r2SCAN+rVV10 predicts that a W atom (bonded to 4 N, and to Ru of the surface) of intact adsorbed W(NtBu)2(NMe2)2 on clean Ru(0001) surface (θ = 0.63 nm⁻²) (remark: partly dissociated, with a bond stretched by over 18%; at best metastable, as a reacted form is lower) has a min. W-N bond distance of 1.90 angstrom, a longest W–N bond of 2.36 angstrom, a W–Ru(surf) bond length of 2.35 angstrom and a Δz above the uppermost heavy atom of the adsorbate-free surface of 2.1 angstrom.